Compound & Space group & Case & Functional & Remark & Result \\
\hline
manganese boride (MnB₂) & P6/mmm, no. 191 & chlorine-for-boron substitution, 1-in-16 replacement & PBEsol & - & average distance from the dopant site to its 3 nearest neighbors 2.306 angstrom; ΔV_atom/V_atom 10.96 % \\
SnO2 & - & P substituting for O in a sheet, 12.5% P & r2SCAN & doubtful: the cells may be in different spin or electronic states, so their differences needn't come from the stated change & average distance from the dopant site to its 3 nearest neighbors 2.607 angstrom \\
rubidium gold selenide (RbAu₃Se₂) & P3̄m1, no. 164 & antimony-for-selenium substitution, 25% Sb-doped & PBEsol & - & average distance from the dopant site to its 3 nearest neighbors 2.620 angstrom \\
TaWS3Se & P3m1 & P substituting for S (site 1 of 3), 16.7% P & PBE+D3(BJ) & - & average distance from the dopant site to its 3 nearest neighbors 2.295 angstrom; ΔV_atom/V_atom -2.773 % \\
SnSSe & Cm, no. 8 & antimony-for-selenium substitution (site 4 of 4), 1-in-8 replacement & PBE+D3(BJ) & doubtful & average distance from the dopant site to its 3 nearest neighbors 2.960 angstrom \\
Hf3TaS3Se5 & - & Cl substituting for S (site 3 of 3) in a sheet, 11.1% Cl & LDA & - & average distance from the dopant site to its 3 nearest neighbors 2.606 angstrom; relative variation of the area per atom 0.150 % \\
ordered WS₀.₅Se₁.₅ & P3m1, no. 156 & chlorine-for-selenium substitution (site 2 of 3), 1-in-12 replacement & PBE+D3(BJ) & doubtful: the cell may not be fully relaxed & average distance from the dopant site to its 3 nearest neighbors 2.525 angstrom \\
BaGaBO3H2 & P63/m & Ge substituting for B, 16.7% Ge & PBEsol & - & average distance from the dopant site to its 3 nearest neighbors 1.802 angstrom; ΔV_atom/V_atom 3.882 % \\